Computed values

Crystal; Case; Functional; Remark; Result
a rearranged form of bare monoclinic HfO2(001), after adsorbing 8.5 HCl per nm²; 1.05 nm² cell; r²SCAN+rVV10; a rebuilt layer, which a real surface needn't reach; "mean QTAIM (Bader) atomic charge of added H bonded to 1 O 0.64 e; average H–O bond length of added H bonded to 1 O 0.975 Å"
adsorbate-free CoSi2(111) cut to expose an intact Si-Co-Si sandwich layer; "Cl atom (bonded to Ta, and to Si of the surface; one of 2 alike) of intact adsorbed TaCl5, adsorption density 0.91 nm⁻²"; PBEsol ΔSCF on r²SCAN+rVV10 geometries; "not checked against measurements; at best metastable, as a reacted form is lower"; shift in chlorine 2p3/2 binding energy, referred to the vacuum level by adding the adsorbate-free surface's work function, from that of Ta-bonded Cl lying 2.32 Å from its heavy neighbor in TaCl5 vapor -1.38 eV
one Ir atom on unsupported 1H-MoS2 monolayer with three S columns removed around a single ring; -; HSE06+rVV10 on r²SCAN+rVV10 geometries; "the same calculation in r2SCAN+rVV10 missed its lab check; may not be converged"; "transition-state energy relative to the isolated atom, for passage through the sheet -6.11 eV; relative energy of the pass-through transition state (zero: adatom on pristine sheet) -3.08 eV"
bixbyite Sc2O3; Al-on-Sc substitution, net charge 0, on the scandium lattice site with 6 Sc–O bonds of 2.12 Å; r2SCAN; such values missed their lab check; average change in oxygen 1s binding energy from its perfect-crystal value for 6 atoms 2.0 Å from the defect center (initial-state approximation) -0.15 eV